Computed values

The reaction Si2Cl6 → Si(SiCl3)Cl2* + Cl* at a full inhibitor layer of aniline (bound by aniline → C6H6N* + ½ H2; 4.5 per nm²), less one molecule per cell, on clean TiN(100) (surface cell area 1.78 nm²) was studied in r²SCAN+rVV10 (remark: not checked against measurements), where its adsorbed-product state energy with respect to the isolated reactants equals -1.38 eV.
Within HSE06-D3(BJ)//r²SCAN+rVV10, the reaction O-H* + HfCp(NMe2)3 → O-Hf(C5H5)(NMe2)2* + HNMe2 (HfCp(NMe2)3 = (cyclopentadienyl)tris(dimethylamido)hafnium) at a full inhibitor layer of 1,2,4-triazole (bound by triazole + OH* → C2H2N3* + H2O; 4.2 per nm²) on a-HfO2 with an OH site density of 6.7 sites/nm² (surface cell area 1.19 nm²) (remark: not checked against measurements; a surface atom is drawn up, over an unknown barrier; one patch of a glass that a learned potential made) is found to have an adsorbed-product state energy with respect to the isolated reactants of -0.44 eV and an overall reaction energy, separated reactants to separated products of 0.10 eV.
Within rev-vdW-DF2//r²SCAN+rVV10, the reaction [C4H9S]* + Hf(NMe2)4 → NMe2* + [C4H9S]Hf(NMe2)3 (Hf(NMe2)4 = tetrakis(dimethylamido)hafnium) at a full inhibitor layer of butanethiol (bound by BuSH → C4H9S* + ½ H2; 6.1 per nm²) on bare W(110) (1.48 nm² cell) (remark: not checked against measurements; an inhibitor lifts off the surface, over an unknown barrier; from a constrained structure, not a true saddle) is found to have an E_TS − E(separated reactants) of 8.07 eV and a barrier height measured from the adsorbed state of 8.48 eV.
The reaction Hf(MeCp)2Me2 → Hf(MeCp)2Me* + Me* (Hf(MeCp)2Me2 = dimethylbis(methylcyclopentadienyl)hafnium) on bare Mo(110) (1.12 nm² cell) was studied in rev-vdW-DF2//r²SCAN+rVV10 (remark: not checked against measurements), where its adsorbed-product state energy with respect to the isolated reactants equals -2.39 eV.
Bis(ethylcyclopentadienyl)ruthenium adsorbed on a full inhibitor layer of (dimethylamino)trimethylsilane (bound by SiMe3(NMe2) → SiC5H14N* + ½ H2; 1.9 per nm²) on bare iridium(111) (surface cell area 1.59 nm²) was studied in optB88-vdW//r²SCAN+rVV10 (remark: not checked against measurements), where its ΔE_ads for the molecularly adsorbed state (negative = stable) equals -1.03 eV.
The reaction [C6H6N]* + MoCl5 → Cl* + [C6H6N]MoCl4 at a full inhibitor layer of aniline (bound by aniline + OH* → C6H6N* + H2O; 4.9 per nm²), less one molecule per cell, on wurtzite-phase ZnO(0001) hydroxylated to a coverage of 5.6 bridge-bonded OH per nm² (lateral cell area 1.44 nm², under 10 Pa of gas) was studied in transition-state theory on r²SCAN+rVV10 (remark: not checked against measurements; from a constrained structure, not a true saddle; the polar slab has an unscreened field; the reference layer relaxed to a lower form; with estimated vibrations), where its log10 of the reaction probability per surface collision at 400 °C equals -7.2.
The reaction [C4H9S]* + AlH3(NMe3) → H* + [C4H9S]AlH2(NMe3) (AlH3(NMe3) = trihydrido(trimethylamine)aluminium) at a full inhibitor layer of butanethiol (bound by BuSH → C4H9S* + ½ H2; 6.1 per nm²), less one molecule per cell, on bare Cu(111) (1.48 nm² cell, gas at 10 Pa) was studied in transition-state theory on r²SCAN+rVV10 (remark: not checked against measurements; from a constrained structure, not a true saddle; the top may be a constrained point on the way into the layer; with estimated vibrations), where its log10 of the net rate per site in s⁻¹ at 150 °C, ignoring competing reactions equals -0.2, its log10 of the net rate per site in s⁻¹ at 250 °C, ignoring competing reactions equals -0.3 and its log10 of the net rate per site in s⁻¹ at 350 °C, ignoring competing reactions equals -0.2.
H2 adsorbed on a full inhibitor layer of (dimethylamino)dimethyl(octyl)silane (bound by SiMe2(nOct)(NMe2) + H* → SiC10H23* + C2H7N; 2.8 per nm²) on a-SiO2 with an OH site density of 4.1 sites/nm² (surface cell area 1.45 nm²) was studied in HSE06-D3(BJ)//r²SCAN+rVV10 (remark: r2SCAN+rVV10 missed its lab check on layers' densities and losses; one patch of a glass that a learned potential made; the reference surface relaxed to a lower form; the slab has a lower form), where its ΔE_ads for the molecularly adsorbed state (negative = stable) equals -0.03 eV.
The reaction O-H* + HfCl4 → O-HfCl3* + HCl at a full inhibitor layer of 3-hexyne (bound by hexyne + H* → C6H11*; 2.8 per nm²), less one molecule per cell, on wurtzite-type CoO(0001) surface with a bridging OH coverage of 5.7 nm⁻² (model of the native oxide of Co) (surface cell area 1.40 nm²) was studied in optB88-vdW//r²SCAN+rVV10 (remark: not checked against measurements; this method nearly closes the oxide's gap), where its overall reaction energy, separated reactants to separated products equals -1.72 eV.
Methoxo(methyl)bis(methylcyclopentadienyl)hafnium adsorbed on silicon (100)-(2×1) surface in which every dimer carries one NH2 group and one hydrogen atom (NH2 always on the same side of the row) (surface cell area 1.18 nm²) was studied in optB88-vdW//r²SCAN+rVV10 (remark: not checked against measurements; crowded by its periodic images), where its ΔE_ads for the molecularly adsorbed state (negative = stable) equals -1.02 eV.
Within RPBE//r²SCAN+rVV10, H2O adsorbed on a full inhibitor layer of 2,2,6,6-tetramethyl-3,5-heptanedione (enol) (bound by Hthd → C11H19O2* + ½ H2; 1.9 per nm²) on bare ruthenium(0001) (surface cell area 1.57 nm²) (remark: r2SCAN+rVV10 missed its lab check on layers' densities and losses; the reference surface relaxed to a lower form) is found to have a ΔE_ads for the molecularly adsorbed state (negative = stable) of -0.41 eV.
Tris(acetylacetonato)ruthenium adsorbed on amorphous RuO2 film on Ru(0001) bearing 3.8 OH/nm² (model of the native oxide on Ru) (surface cell area 1.57 nm²) was studied in transition-state theory on r²SCAN+rVV10 (remark: not checked against measurements; one patch of a glass that a learned potential made), where its Arrhenius activation energy for molecular desorption (250 °C) equals 1.76 eV, its log10 of the pre-exponential for desorption of the adsorbed molecule without reaction, in s⁻¹, at 250 °C equals 21.3, its 150 °C rate constant for desorption as the intact molecule, as log10(k/s⁻¹) equals 0.4, its 250 °C rate constant for desorption as the intact molecule, as log10(k/s⁻¹) equals 4.4, its 350 °C rate constant for desorption as the intact molecule, as log10(k/s⁻¹) equals 7.1 and its 450 °C rate constant for desorption as the intact molecule, as log10(k/s⁻¹) equals 9.0.
HfCl4 adsorbed on a full inhibitor layer of aniline (bound by aniline → aniline*; 0.9 per nm²) on amorphous Al2O3 with 7.2 F per nm² (1.11 nm² cell) was studied in transition-state theory on ωB97M-V//r²SCAN+rVV10 (remark: not checked against measurements; one patch of a glass that a learned potential made; the slab has a lower form; with estimated vibrations), where its Arrhenius activation energy for molecular desorption (250 °C) equals 1.48 eV, its 150 °C rate constant for desorption as the intact molecule, as log10(k/s⁻¹) equals 0.5, its 250 °C rate constant for desorption as the intact molecule, as log10(k/s⁻¹) equals 3.9 and its 350 °C rate constant for desorption as the intact molecule, as log10(k/s⁻¹) equals 6.1.
Within r²SCAN+rVV10, tricarbonyl(cycloheptatriene)molybdenum adsorbed on hydroxylated m-ZrO2(-111) with 4.5 bridging OH/nm² (surface cell area 1.33 nm²) (remark: a lower, reacted state exists; includes a rearrangement of the surface) is found to have a minimum O(molecule)–Zr(surface) distance of 2.47 angstrom, a minimum O(molecule)–H(surface) distance of 2.22 angstrom and a Bader charge of the adsorbate of -0.01 e.
The reaction MoF6 → MoF5* + F* on hydroxylated hexagonal La2O3(0001) (10.0 OH/nm²) (surface cell area 1.20 nm²) was studied in optB88-vdW//r²SCAN+rVV10 (remark: r2SCAN+rVV10 missed its lab check on barriers; includes a surface proton's move; other bonds change too; the slab has a lower form; the surface has many forms, and lower ones may exist), where its barrier height measured from the adsorbed state equals 0.75 eV.